Calculated properties

Compound & Space group & Case & Functional & ΔE_f [eV atom⁻¹] & experiment \\
\hline
AgGaSe₃Zn & C222₁ & - & r2SCAN meta-GGA & -0.63 & - \\
CsCl-type AlGd & - & - & r2SCAN meta-GGA & -0.40 & - \\
BiIO₂Pb & Cmcm & - & r2SCAN meta-GGA & -1.22 & - \\
ZnSeO₃·H₂O & P2₁/c & - & r2SCAN meta-GGA & -1.14 & formation enthalpy -931.01 kJ/mol for ZnSeO3(H2O) (single crystal, 298 K, solution calorimetry) \\
ordered Sn₀.₅Ge₀.₅Se & Pm & - & r2SCAN+rVV10 & -0.30 & - \\
Ca₂OSe & Pmmn & - & HSE06 hybrid DFT & -2.56 & - \\
Ba₃LaTl₄ & P4/mmm & - & r2SCAN meta-GGA & -0.52 & - \\
ilmenite-type GeMgO₃ & - & NSP calculation & r2SCAN meta-GGA & -2.35 & GeMgO3 (phase not stated): formation enthalpy -1208.3 kJ/mol (298 K) \\
Lu₂O₄Sr & Pnma & - & r2SCAN meta-GGA & -3.62 & - \\
B₂Cr₅Si & I4/mcm & - & r2SCAN meta-GGA & -0.27 & - \\
Cu₂HgNd₂ & Cmmm & - & r2SCAN meta-GGA & -0.34 & - \\
BIr₆Sc₂ & Fm3̄m & - & GGA-PBEsol & -0.75 & - \\
Nb₂SeTe₂ & P2₁/m & - & r2SCAN meta-GGA & -0.70 & - \\
MgSnN2 & Pna21 & - & HSE06 hybrid DFT & -0.36 & - \\
Ag₂Pd₅Th & I4/mmm & - & r2SCAN+rVV10 & -0.55 & - \\
Ba₂LiSn₆ & P3̄m1 & - & r2SCAN meta-GGA & -0.50 & - \\
CuIn₃Sb₂Te₂ & P4̄m2 & - & r2SCAN+rVV10 & -0.26 & - \\
Mn₂O₈Ti₃ & C2/m & - & r2SCAN+U & -2.91 & - \\
Au₅Cu₄ & I4/mmm & - & r2SCAN meta-GGA & -0.03 & - \\
melilite-type CoGe₂O₇Sr₂ & - & - & r2SCAN+U & -2.39 & - \\
ClOV & Pmmn & - & r2SCAN+U+rVV10 & -2.10 & formation enthalpy -2.07 eV/atom (298.15 K) \\
HfIn & P4/mmm & - & r2SCAN+rVV10 & -0.28 & - \\
B₂BaHfO₆ & R3̄c & - & r2SCAN meta-GGA & -3.21 & - \\
CaMg3(CO3)4 & R32 & - & r2SCAN meta-GGA & -2.26 & formation enthalpy -4529.6 kJ/mol (huntite, 298.15 K) \\
InSr₃Zn & P2₁/m & - & r2SCAN meta-GGA & -0.27 & - \\
In₂Mg₃S₆ & R3 & - & r2SCAN+rVV10 & -1.21 & - \\
Fe₃Ni & Cmmm & - & r2SCAN meta-GGA & -0.03 & - \\
CaMn₆O₁₂Si & I4₁/acd & - & r2SCAN+U & -2.38 & - \\
Ca₂Ga₃Ge & Pmm2 & - & r2SCAN meta-GGA & -0.61 & - \\
HfO₄Sn & Pmma & - & HSE06 hybrid DFT & -2.64 & - \\
Br₃NdY & C2/m & - & r2SCAN+rVV10 & -1.78 & - \\
Cu₂FeO₄ & Imma & - & r2SCAN+U & -0.96 & - \\